Computed values

vdW-DF3-opt1 gives trigonal vanadium chromium germanide (V6CrGe) (P-3, trigonal) a density of electronic states g(E) within roughly 0.4 eV on either side of the Fermi level of 1.072 states/eV per atom.